First-principles data

Zn₃Ag₃AsP₂ [P6̄]
functional: PET-OMAD-S (machine-learned potential)
remark: without LO-TO splitting
top zone-centre optical mode: 282 cm⁻¹

TaAl [P4/mmm], on the lattice of VAl
functional: WC
remark: doubtful
Fermi velocity averaged over the Fermi surface: 5.773 10⁵ m/s

matlockite-type BaFCl, (001) in-plane biaxial strain of +2.4%
functional: HSE06@PBE
calculated minimum direct band gap: 6.966 eV

TiReSe₄ [P6̄m2]
functional: PBE+D3(BJ)
volume: 20.2 A^3/atom

LaTi2SbO6 [Cm]
functional: PBEsol
density of states within about 0.2 eV of the Fermi energy: 0.127 states/eV per atom

CoV₂RuO₆ [R3], (0001)-plane biaxial strain: +2%, cell clamped out of plane
functional: r2SCAN
remark: doubtful
total magnetic moment per atom: 0.50 Bohr magnetons per atom

MnCoPt [P3m1]
functional: r2SCAN
total magnetic moment per atom: 2.08 Bohr magnetons per atom

B2 CuPd [Pm-3m]
functional: revPBE
Fermi velocity averaged over the Fermi surface: 3.733 10⁵ m/s

Ba₃FeV₂O₉ [P6₃/mmc]
functional: PBE+U
a-axis lattice constant: 5.812 Å
unit cell dimension c: 13.96 Å

Ga3Al2AsSb4 [Cm], -1% biaxial strain in the (001) plane
functional: PBEsol
E_strained − E_unstrained: 1.841 meV/atom
average in-plane stress (tensile positive): -1.028 GPa

Zr2HfO6 [I4/mmm], at 1.5 GPa
functional: PET-OMat-S (machine-learned potential)
volume: 11.0 A^3/atom

Tm₂CoB₄ [Ibam]
functional: PBE
a-axis lattice constant: 7.630 Å
cell length b: 10.43 Å
unit cell dimension c: 5.041 Å